Calculated properties

| crystal | space group | theory | energy of mixing from TaPbSe2 and TaPbS2 in the P-6m2 structure [meV/atom] |
|---|---|---|---|
| Ta3Pb3SeS5 | P31m, no. 157 | DFT (PBE) | 1.265 |